Calculated properties

orthorhombic PtGe2 (platinum digermanide) [Pnnm, no. 58] / PBEsol / D(E) averaged from about 0.4 eV below to about 0.4 eV above EF: 0.377 states/eV per atom
hexagonal CaYS2 [P6_3/mmc, no. 194], substitutional Zr impurity at the Ca site (ZrCa), 1 out of 8 / mBEEF (remark: doubtful: the average over energy may be far from the value at the Fermi level itself, and can even change the other way) / D(E) averaged from about 0.4 eV below to about 0.4 eV above EF: 0.351 states/eV per atom
tetragonal Ta5VMo4 [P4/mmm, no. 123] / r2SCAN / calculated band gap Eg: 0.0 eV
Tl2HgBr4 [C2/m] / r2SCAN / effective mass of electrons: 0.53 m_0
monoclinic In5AlAs3Sb3 [Pm, no. 6], substitutional Pb impurity at the In site (PbIn) (site 4 of 5), 1 out of 10 / r2SCAN / calculated occupied-unoccupied gap: 0.000 eV
hexagonal TeAsCl [P6_3mc, no. 186], two-dimensional structure, 2-layer slab / HSE06+D3(BJ) / calculated band gap Eg: 0.7 eV
cubic V6RhGa [Pm-3, no. 200], substitutional Ag impurity at the Rh site (Ag_Rh), 1 out of 4 / PET-OMat-S (machine-learned potential) / ΔE_sub: 2.4 eV
Zr2GaSe3S [C2/m] / PET-OMat-S (machine-learned potential) / bulk modulus B: 32 GPa
BiRhBr6 [C2], sheet, 3 layers / TM / CBM depth below vacuum: 4.8 eV
(11-20)-oriented rhombohedral NaCrSe2 surface [R3m, no. 160], t_film = 3.7 Å / r²SCAN+rVV10 / magnetization M: 0.8 μB per atom
rhombohedral Sc3Pd4Ag [R-3m, no. 166], substitutional La impurity at the Sc site (LaSc) (8-fold site), 1 out of 12 / r2SCAN / D(E) averaged from about 0.4 eV below to about 0.4 eV above EF: 0.553 states/eV per atom
monoclinic LaAg2O4 [C2/c, no. 15], neutral Ag-on-La antisite defect (AgLa), 28-atom supercell, elemental reference states / PBEsol / E_f: 9.1 eV
trigonal Nb6FeSn2 [P31m, no. 157], substitutional Ga impurity at the Sn site (GaSn), 1 out of 6 / HSE06 / D(E) averaged from about 0.4 eV below to about 0.4 eV above EF: 0.493 states/eV per atom
(11-20)-oriented rhombohedral Fr2HCl surface [R-3m, no. 166], t_film = 14.2 Å / HSEsol / calculated band gap Eg: 3.2 eV
Ru2CuAl3 [Pmma] / LDA / D(E) averaged from about 0.4 eV below to about 0.4 eV above EF: 0.541 states/eV per atom
orthorhombic In3Ga2AlAs6 [Pmm2, no. 25], neutral missing As atom (VAs) (site 2 of 4), 24-atom supercell / r2SCAN / mean radial displacement of the defect's first coordination shell (positive outward): -0.103 angstrom / max. displacement of host atoms: 0.544 angstrom
rhombohedral Pd3AuSn2Sb6 [R-3, no. 148], substitutional Cd impurity at the Pd site (CdPd), 1 out of 6 / MN15-L / D(E) averaged from about 0.4 eV below to about 0.4 eV above EF: 0.449 states/eV per atom
orthorhombic ScInS3 [Cmc2_1, no. 36], two-dimensional structure, 2-layer slab / r²SCAN+D3(BJ) (remark: doubtful) / effective mass of electrons: 0.78 m_0
orthorhombic CoNi2B [Cmcm, no. 63] / PBEsol (remark: without LO-TO splitting) / maximum zone-center phonon frequency (no LO-TO splitting): 616 cm⁻¹
tetragonal Cs2ZrBr5I [I4mm, no. 107], neutral Li interstitial (Li_i), 36-atom supercell / r2SCAN / net spin magnetic moment per cell: 1 Bohr magnetons / highest spin magnetic moment among all atomic sites: 0.257 Bohr magnetons
cubic Fe4RhPt [F-43m, no. 216], neutral O interstitial (O_i), 24-atom supercell / r²SCAN+rVV10 / D(E) averaged from about 0.4 eV below to about 0.4 eV above EF: 0.597 states/eV per atom / spin polarization P close to the Fermi level: -42.77 % / net spin magnetic moment per cell: 50.21 Bohr magnetons / highest spin magnetic moment among all atomic sites: 3.024 Bohr magnetons
(010)-oriented orthorhombic ScCoP surface [Pnma, no. 62], t_film = 9.3 Å / r²SCAN+rVV10 / electron work function: 4.0 eV
CsFeMo2O8 [P-3], neutral Fe-on-Mo antisite, 36-atom cell, from the pure elements / r²SCAN+rVV10 (remark: not the ground state) / E_f: 5.5 eV
Sr2AgGa3Ge4 [P-4m2], neutral Ga interstitial, 30-atom cell, from the pure elements / r2SCAN / E_f: 1.7 eV